{"formula": "Sc2Rh5ZnB2", "sg": "P4/mbm", "xc": "DFT-r2SCAN", "contribution of {001} to the surface area of the equilibrium crystal shape (ECS) [%]": 0.6}